DFT results

Compound, Symmetry, System, Functional, Result
C11b Cr2Al, I4/mmm, "Zn substituting for Al, 1 in 9", r2SCAN+rVV10, density of states N(E) averaged over approximately EF ± 0.4 eV 0.716 states/eV per atom
Mg3SnZn8, "P3m1, no. 156", "neutral antisite magnesium on the zinc sublattice (site 2 of 4), 36-atom supercell", HSE06, density of states N(E) averaged over approximately EF ± 0.4 eV 0.250 states/eV per atom
Co6HfSi6Zr2, "I4/mmm, no. 139", -, PBEsol, density of states N(E) averaged over approximately EF ± 0.4 eV 0.563 states/eV per atom
Cu4Ga6La, "P-6m2, no. 187", "substitutional lead impurity at the gallium site (12-fold site), 1-in-18 replacement", r2SCAN, density of states N(E) averaged over approximately EF ± 0.4 eV 0.313 states/eV per atom
CN2Nb3, "Cmc21, no. 36", "neutral vacancy on the niobium sublattice (next to 1 C and 5 N), 24-atom supercell", optB88-vdW, density of states N(E) averaged over approximately EF ± 0.4 eV 0.352 states/eV per atom
Ga7Ni3, "Im-3m, no. 229", "neutral vacancy on the gallium sublattice (7-fold site), 40-atom supercell", HSE12s, density of states N(E) averaged over approximately EF ± 0.4 eV 0.240 states/eV per atom
Al4HfTa, "F-43m, no. 216", "neutral vacancy on the tantalum sublattice, 24-atom supercell", r2SCAN-L, density of states N(E) averaged over approximately EF ± 0.4 eV 0.512 states/eV per atom
Cu5Ga4Mg2, "Fmmm, no. 69", "neutral antisite copper on the magnesium sublattice, 33-atom supercell", PBEsol, density of states N(E) averaged over approximately EF ± 0.4 eV 0.293 states/eV per atom
B2 PdCu, Pm-3m, "Al substituting for Cu, 1 in 16", r2SCAN, density of states N(E) averaged over approximately EF ± 0.4 eV 0.578 states/eV per atom
Pd2B, Pnnm, "Ni substituting for Pd, 25% Ni", r2SCAN, density of states N(E) averaged over approximately EF ± 0.4 eV 0.283 states/eV per atom
Al3GeSc2Si, "Cm, no. 8", -, r2SCAN, density of states N(E) averaged over approximately EF ± 0.4 eV 0.290 states/eV per atom; isotropic shear modulus μ (Hill approximation) 72.09 GPa; polycrystalline Young's modulus (Hill) 173.7 GPa; formation energy referenced to the C2/m phases of Sc2Al3Ge2 and Sc2Al3Si2 2.965 meV/atom; ν (Hill average) 0.204; vL (polycrystal) 7.211 km s⁻¹
beta-Ge2Mo, -, "substitutional cadmium impurity at the molybdenum site, 1-in-9 replacement", HSE06, density of states N(E) averaged over approximately EF ± 0.4 eV 0.207 states/eV per atom
La3ScSe8Y3, "R-3m, no. 166", "neutral antisite yttrium on the lanthanum sublattice, 30-atom supercell", HSE06, density of states N(E) averaged over approximately EF ± 0.4 eV 0.411 states/eV per atom
Co11Pd3, P3m1, "Zn substituting for Co (site 9 of 11), 3.03% Zn", PBEsol, density of states N(E) averaged over approximately EF ± 0.4 eV 0.912 states/eV per atom; spin polarisation of the electronic states near the Fermi level -57.01 %; total spin moment ms of the cell 55.45 Bohr magnetons; maximum local spin moment 1.799 Bohr magnetons
CaPd2Au10, P-1, -, HSE12s, density of states N(E) averaged over approximately EF ± 0.4 eV 0.262 states/eV per atom
Ga3Hf3Sb3Ti7, "P-62m, no. 189", "neutral antimony interstitial, 32-atom supercell", r2SCAN, density of states N(E) averaged over approximately EF ± 0.4 eV 0.627 states/eV per atom
Co2Cu6Ni2PdPt5, "P1, no. 1", -, HSE06, density of states N(E) averaged over approximately EF ± 0.4 eV 0.347 states/eV per atom; spin polarisation of the electronic states near the Fermi level -12.00 %; maximum local spin moment 2.439 Bohr magnetons
LaMg8Zn4, "I4/mmm, no. 139", "neutral antisite zinc on the lanthanum sublattice, 52-atom supercell", vdW-DF2, density of states N(E) averaged over approximately EF ± 0.4 eV 0.416 states/eV per atom
Al5CuTi, "R3m, no. 160", "substitutional germanium impurity at the aluminum site (site 4 of 5), 1-in-20 replacement", r2SCAN, density of states N(E) averaged over approximately EF ± 0.4 eV 0.548 states/eV per atom
NbRh, P4/mmm, -, TPSS, density of states N(E) averaged over approximately EF ± 0.4 eV 0.851 states/eV per atom
Ti6GaSi, P-6m2, "neutral Ti vacancy (site 2 of 2), 24-atom cell", AM05, density of states N(E) averaged over approximately EF ± 0.4 eV 1.112 states/eV per atom
Cu3O4Sr, "Pm-3n, no. 223", "neutral fluorine interstitial, 32-atom supercell", HSE06, density of states N(E) averaged over approximately EF ± 0.4 eV 0.289 states/eV per atom
Fe6ZnInN2, Fm-3m, -, r2SCAN, density of states N(E) averaged over approximately EF ± 0.4 eV 0.651 states/eV per atom; spin polarisation of the electronic states near the Fermi level -69.17 %; maximum local spin moment 2.318 Bohr magnetons
LuPd2Si, "Pnma, no. 62", -, EV93, density of states N(E) averaged over approximately EF ± 0.4 eV 0.380 states/eV per atom
MoSe4V, "P-6m2, no. 187", -, r2SCAN+D3(BJ), density of states N(E) averaged over approximately EF ± 0.4 eV 0.177 states/eV per atom; spin polarisation of the electronic states near the Fermi level 8.13 %; maximum local spin moment 1.110 Bohr magnetons
Hf6MnZn5, Immm, "neutral Hf vacancy (next to 6 Hf, 1 Mn and 7 Zn), 24-atom cell", HSE06, density of states N(E) averaged over approximately EF ± 0.4 eV 0.466 states/eV per atom
NbVB2, I41md, -, r2SCAN+D3(BJ), density of states N(E) averaged over approximately EF ± 0.4 eV 0.312 states/eV per atom
CoSiTi, "P-62m, no. 189", "substitutional lithium impurity at the cobalt site, 1-in-9 replacement", r2SCAN, density of states N(E) averaged over approximately EF ± 0.4 eV 0.617 states/eV per atom
Sc5Sn3, "P63/mcm, no. 193", "substitutional bismuth impurity at the tin site, 1-in-12 replacement", PBEsol, density of states N(E) averaged over approximately EF ± 0.4 eV 0.784 states/eV per atom
CaPtSn, "P31m, no. 157", -, r2SCAN, density of states N(E) averaged over approximately EF ± 0.4 eV 0.437 states/eV per atom
AlCoRuTa, "F-43m, no. 216", "substitutional zinc impurity at the aluminum site, 1-in-8 replacement", HSE06, density of states N(E) averaged over approximately EF ± 0.4 eV 0.247 states/eV per atom; spin polarisation of the electronic states near the Fermi level 98.59 %; total spin moment ms of the cell 7 Bohr magnetons; maximum local spin moment 1.509 Bohr magnetons
PdCu3N, Pm-3m, "S substituting for N, 1 in 8", PBEsol, density of states N(E) averaged over approximately EF ± 0.4 eV 0.167 states/eV per atom